Simulation summary

zircon-type ZrSiO₄, nitrogen interstitial defect (Nᵢ)
functional: r2SCAN
remark: this charge state isn't settled
distance from the N atom to its nearest neighbour, O (charge +5): 1.21 Å
distance from the N atom to its nearest neighbour, O (charge +4): 1.22 Å
distance from the N atom to its nearest neighbour, O (charge +3): 1.26 Å
distance from the N atom to its nearest neighbour, O (charge 0): 1.37 Å